{"formula": "HfCuSn", "sg": "F-43m", "xc": "r²SCAN", "mass density [g/cm^3]": 10.24, "average nearest-neighbor distance ⟨d_NN⟩ [Å]": 2.668, "lattice parameter a [Å]": 6.162, "mean bond length between the Cu site and its 8 nearest neighbours [Å]": 2.668}
{"formula": "MgSc4C2S", "sg": "P-6m2", "xc": "optPBE-vdW", "remark": "doubtful: it includes the strain energy of another functional's geometry", "formation energy per atom [eV per atom]": -0.95}
{"formula": "Nb3MoRu2", "sg": "Cmmm", "xc": "r²SCAN", "volume [A^3/atom]": 16.0}
{"formula": "CaHgSe2", "sg": "R-3m", "xc": "GGA-PBEsol", "remark": "doubtful: the cell is unstable against strain in DFT", "Young's modulus (Voigt–Reuss–Hill average) [GPa]": 58.28, "Voigt-Reuss-Hill Poisson ratio ν_VRH": 0.348, "longitudinal wave speed c_L in a polycrystal [km/s]": 3.697, "transverse wave speed c_T in a polycrystalline solid [km/s]": 1.786, "Debye temperature from elastic wave velocities [K]": 206.0}
{"formula": "Cu4Ni2Sn3Sb3", "sg": "R32", "case": "(11-20) biaxial strain, ε = +3%", "xc": "r²SCAN", "remark": "without LO-TO splitting", "highest phonon wavenumber at q = 0 (without LO–TO splitting) [cm⁻¹]": 209}
{"formula": "CdI2-type VTe2", "case": "(0001) biaxial strain, ε = -4.5%", "xc": "r²SCAN+D3(BJ)", "lattice parameter a [Å]": 3.531, "cell parameter along the c axis [Å]": 6.984, "mass density [g/cm^3]": 6.741, "average nearest-neighbor distance ⟨d_NN⟩ [Å]": 2.691, "minimum distance from Te to its nearest neighbors [Å]": 2.691, "largest Te–ligand distance in the first coordination shell [Å]": 2.691, "measured": "unstrained VTe2 (CdI2 type, P-3m1): a = 3.689, c = 6.405 Å"}
{"formula": "BaIrRhP2", "sg": "I-4m2", "xc": "HSE", "remark": "without LO-TO splitting", "highest phonon wavenumber at q = 0 (without LO–TO splitting) [cm⁻¹]": 430}
{"formula": "1T-PtSe2", "sg": "P-3m1", "xc": "AM05+SOC", "DOS within ~0.2 eV of E_F [states/eV per atom]": 0.224}
{"formula": "CdI2-type SiS2", "case": "pressurized to 4.5 GPa", "xc": "r²SCAN+D4", "calculated energy band gap [eV]": 1.45}
{"formula": "CdAs2", "sg": "I4_122", "case": "(001) biaxial strain, ε_∥ = -3%, ε_⊥ = 0", "xc": "PBE0", "calculated minimum vertical band gap [eV]": 2.107}
{"formula": "TiRhAl5", "sg": "P4/mmm", "xc": "HSE", "bulk modulus B [GPa]": 125}
{"formula": "BaPdSe2O6", "sg": "C2/c", "xc": "GGA-PBEsol", "formation energy per atom [eV per atom]": -1.34}
{"formula": "CuAl", "sg": "P6/mmm", "case": "fixed NiAl cell", "xc": "optB86b-vdW", "DOS within ~0.2 eV of E_F [states/eV per atom]": 0.273}
{"formula": "Ba2Ag5YSe5S", "sg": "Cm", "xc": "GGA-PBEsol", "volume [A^3/atom]": 24.2}
{"formula": "As2Ga2AlSb5", "sg": "R3m", "xc": "HSE", "formation energy per atom [eV per atom]": 0.06}
{"formula": "IrAlCu2", "sg": "P4mm", "xc": "revTPSS", "formation energy per atom [eV per atom]": -0.30}
{"formula": "SrLuCuSe3", "sg": "Cmcm", "xc": "PET-OMAD-S (machine-learned potential)", "formation energy per atom [eV per atom]": -1.47}
{"formula": "Cu3NbSe3Te", "sg": "R3m", "xc": "AM05+U", "directional harmonic mean hole mass ⟨1/m_h*⟩⁻¹ [m_e]": 0.530}
{"formula": "Sn2As2Te5", "sg": "P-3m1", "case": "(0001) biaxial strain, ε = +1%", "xc": "r²SCAN+rVV10", "strain energy [meV/atom]": 1.481, "average in-plane normal stress (+ tensile, − compressive) [GPa]": 0.791}
{"formula": "MgZrN2", "sg": "R-3m", "case": "pressurized to 5 GPa", "xc": "GGA-PBEsol", "remark": "without LO-TO splitting", "highest phonon wavenumber at q = 0 (without LO–TO splitting) [cm⁻¹]": 643}
{"formula": "TiMo3S5Te3", "sg": "P3m1", "xc": "HSE06+D3(BJ)", "formation energy per atom [eV per atom]": -0.83}
{"formula": "KGeP", "sg": "R3m", "xc": "PET-OMat-S (machine-learned potential)", "minimum optical phonon frequency ω_min at the Γ point (imaginary modes negative) [cm⁻¹]": 90.14}
{"formula": "MgZn5S2Se2Te2", "sg": "C2", "xc": "r²SCAN", "electron effective mass m* [m_e]": 0.16}
{"formula": "NaCuHgSnSe4", "sg": "I-4", "case": "+2.4% biaxial strain in the (110) plane, other dimensions held", "xc": "GGA-PBEsol", "remark": "without LO-TO splitting", "highest phonon wavenumber at q = 0 (without LO–TO splitting) [cm⁻¹]": 201}
{"formula": "Zr3MoSi2", "sg": "Fmm2", "xc": "HSE", "calculated energy band gap [eV]": 0.00}
{"formula": "Li2PbSe2", "sg": "P-3m1", "xc": "GGA-PBEsol", "static k value": 25.7}
{"formula": "Rb2InBiI6", "sg": "R-3", "xc": "GGA-PBEsol", "electron effective mass m* [m_e]": 0.18}
{"formula": "PtAu", "sg": "Pm-3m", "xc": "GGA-PBEsol", "volume [A^3/atom]": 16.0}
{"formula": "Ge3Sb2Se2Te4", "sg": "R3m", "xc": "HSE", "calculated energy band gap [eV]": 0.21}
{"formula": "Ca6AgAuSn4", "sg": "I4/mmm", "xc": "DFT-LDA", "DOS within ~0.4 eV of E_F [states/eV per atom]": 0.454}
{"formula": "Ti2TaMo3", "sg": "Cmmm", "xc": "revTPSS", "calculated energy band gap [eV]": 0.00}
{"formula": "ordered Ta0.5Nb0.5Mo3", "sg": "Amm2", "xc": "GGA-PBEsol", "bulk modulus B [GPa]": 261}